DFT results

O(2×2)/Ru(0001) (θ = 0.25 ML, hcp hollow), reaction Pt(MeCp)Me3 → Pt(MeCp)Me2* + Me* (dissociative adsorption), surface supercell of 1.01 nm² / r²SCAN+rVV10 / Pt-C distance at the transition state (a bond that the reaction breaks) 2.38 Å / lower bound on the transition state's imaginary frequency 322 cm-1